Q: What does PBEsol give for Ti at the Σ5 (310)[001] symmetric tilt boundary in body-centred cubic W (1.26 solute atoms/nm²) (remark: the same calculation in r2SCAN missed its lab check; the solute's site lies off the boundary plane)?
A: The E_seg at the most stable site (reference: most stable site in bulk W, negative = bound) is 0.13 eV.